Computed values

Within rev-vdW-DF2//r²SCAN+rVV10, (cyclopentadienyl)trimethoxohafnium adsorbed on a full inhibitor layer of butanethiol (bound by BuSH → C4H9S* + ½ H2; 6.1 per nm²), less one molecule per cell, on clean copper (111) surface (1.48 nm² cell) (remark: not checked against measurements) is found to have an energy of molecular adsorption, with negative values meaning bound of -0.67 eV.
Within transition-state theory on optB88-vdW//r²SCAN+rVV10, RuO4 adsorbed on a full inhibitor layer of butanoic acid (bound by nPrCOOH → C4H7O2* + ½ H2; 5.6 per nm²), less one molecule per cell, on TiN(100) (clean surface) (1.78 nm² cell, gas at 10 Pa) (remark: not checked against measurements; with estimated vibrations) is found to have a base-10 logarithm of the equilibrium fractional coverage of the intact adsorbate at 250 °C, without reactions of 0.0.
The reaction O-H* + MoO2Cl2 → O-MoO2Cl* + HCl at a full inhibitor layer of pinacolborane (bound by HBpin + H* → BC6H12O2* + H2; 2.7 per nm²), less one molecule per cell, on non-crystalline Al2O3 with 7.2 surface OH groups per square nanometer (1.11 nm² cell, gas at 10 Pa) was studied in transition-state theory on HSE06-D3(BJ)//r²SCAN+rVV10 (remark: not checked against measurements; one patch of a glass that a learned potential made; other bonds change too; the slab has a lower form; with estimated vibrations), where its common logarithm of the rate coefficient for the reverse process (per second) at 400 °C equals 5.1, its Arrhenius activation energy for desorption of the gaseous product at 400 °C equals 0.72 eV and its base-10 logarithm of the product desorption rate constant in s⁻¹ at 400 °C equals 10.7.
Within transition-state theory on r²SCAN+rVV10, the reaction O-H* + Hf(NMe2)4 → O-Hf(NMe2)3* + HNMe2 (Hf(NMe2)4 = tetrakis(dimethylamido)hafnium) at a full inhibitor layer of pinacolborane (bound by HBpin + H* → BC6H12O2* + H2; 3.3 per nm²), less one molecule per cell, on amorphous HfO2 with 6.7 OH per nm² (1.19 nm² cell, gas at 10 Pa) (remark: not checked against measurements; a surface atom is drawn up, over an unknown barrier; an unconfirmed saddle; one patch of a glass that a learned potential made; the separated products may be too high; with estimated vibrations) is found to have a log10 of the site-normalised net rate (s⁻¹) at 150 °C, parallel reactions not considered of -27.9, a log10 of the site-normalised net rate (s⁻¹) at 250 °C, parallel reactions not considered of -23.6 and a log10 of the site-normalised net rate (s⁻¹) at 350 °C, parallel reactions not considered of -20.7.
The reaction O-H* + Hf(NMe2)4 → O-Hf(NMe2)3* + HNMe2 (Hf(NMe2)4 = tetrakis(dimethylamido)hafnium) at a full inhibitor layer of (dimethylamino)dimethyl(octyl)silane (bound by SiMe2(nOct)(NMe2) + H* → SiC10H23* + C2H7N; 2.8 per nm²), less one molecule per cell, on non-crystalline SiO2 with 4.1 surface OH groups per square nanometer (1.45 nm² cell, gas at 10 Pa) was studied in transition-state theory on HSE06-D3(BJ)//r²SCAN+rVV10 (remark: not checked against measurements; one patch of a glass that a learned potential made; the reference layer relaxed to a lower form; the slab has a lower form; with estimated vibrations), where its log10 of the site-normalised net rate (s⁻¹) at 150 °C, parallel reactions not considered equals -5.9, its log10 of the site-normalised net rate (s⁻¹) at 250 °C, parallel reactions not considered equals -6.0 and its log10 of the site-normalised net rate (s⁻¹) at 350 °C, parallel reactions not considered equals -6.0.
The reaction Hf(NO3)4 → HfN4O12* (with its ring open) at a full inhibitor layer of acetic acid (bound by AcOH → C2H3O2* + ½ H2; 7.4 per nm²) on bare W(110) (1.48 nm² cell, gas at 10 Pa) was studied in transition-state theory on rev-vdW-DF2//r²SCAN+rVV10 (remark: not checked against measurements; from a constrained structure, not a true saddle; its electronic state is in doubt; other bonds change too; the inhibitors move aside, over an unknown barrier; the top may be a constrained point on the way into the layer; with estimated vibrations), where its common logarithm of the rate coefficient for the reverse process (per second) at 250 °C equals -17.2 and its log10 of the reaction probability at 250 °C equals -16.2.
Within transition-state theory on rev-vdW-DF2//r²SCAN+rVV10, the reaction HfI4 → HfI4* (between the inhibitors) at a full inhibitor layer of 3-hexyne (bound by hexyne → C6H9* + ½ H2; 3.2 per nm²), less one molecule per cell, on clean ruthenium (0001) surface (1.57 nm² cell, gas at 10 Pa) (remark: not checked against measurements; from a constrained structure, not a true saddle; the inhibitors move aside, over an unknown barrier; the top may be a constrained point on the way into the layer; with estimated vibrations) is found to have a log10 of the site-normalised net rate (s⁻¹) at 350 °C, parallel reactions not considered of -2.0.
Within transition-state theory on r²SCAN+rVV10, H2 adsorbed on amorphous Si3N4 with 4.3 NH2 and 4.3 NH per nm², carrying the product of CoCp(CO)2 → Co(C5H5)(CO)* + CO (1.16 nm² cell, gas at 10 Pa) (remark: not checked against measurements; one patch of a glass that a learned potential made; the precursor's own reaction is doubtful; the slab has a lower form) is found to have a base-10 logarithm of the equilibrium fractional coverage of the intact adsorbate at 250 °C, without reactions of -8.1.
MoCl5 adsorbed on a full inhibitor layer of phenylphosphonic acid (bound by PhPO3H2 → PC6H6O3* + ½ H2; 2.0 per nm²), less one molecule per cell, on clean molybdenum (110) surface (1.54 nm² cell) was studied in rev-vdW-DF2//r²SCAN+rVV10 (remark: not checked against measurements; its electronic state is in doubt), where its energy of molecular adsorption, with negative values meaning bound equals -6.62 eV.
The reaction butanal → C4H7O* + H* (by C-H scission, with the H going to the surface's N) on distorted cubic TaN(100), bare (1.54 nm² cell) was studied in rev-vdW-DF2//r²SCAN+rVV10 (remark: not checked against measurements; its electronic state is in doubt; the ideal slab's distortion is peculiar to this cell), where its reaction energy from the separated reactants to the adsorbed products equals -1.27 eV.
The reaction O-H* + Ru(tmm)(CO)3 → O-Ru(CO)3(tmm·H)* (Ru(tmm)(CO)3 = tricarbonyl(trimethylenemethane)ruthenium) at a full inhibitor layer of aniline (bound by aniline + OH* → C6H6N* + H2O; 3.6 per nm²), less one molecule per cell, on Co native oxide surface model: wurtzite CoO(0001), 5.7 OH/nm², all bridging (1.40 nm² cell, gas at 10 Pa) was studied in transition-state theory on HSE06-D3(BJ)//r²SCAN+rVV10 (remark: not checked against measurements; a higher saddle may lie on the way; an unconfirmed saddle; with estimated vibrations), where its common logarithm of the forward reaction rate coefficient (per second, from the adsorbed state) at 250 °C equals 0.5.
The reaction O-H* + Ru(EtCp)2 → O-Ru(EtCp)* + EtCpH (Ru(EtCp)2 = bis(ethylcyclopentadienyl)ruthenium) at a full inhibitor layer of bis(dimethylamino)dimethylsilane (bound by SiMe2(NMe2)2 + H* → SiC4H12N* + C2H7N; 1.9 per nm²) on disordered RuO2 layer on Ru(0001), with 3.8 OH per nm² (a model of ruthenium's native oxide) (1.57 nm² cell) was studied in rev-vdW-DF2//r²SCAN+rVV10 (remark: not checked against measurements; its electronic state is in doubt; one patch of a glass that a learned potential made), where its reaction energy to the fully separated products, referenced to the separated reactants equals 1.42 eV.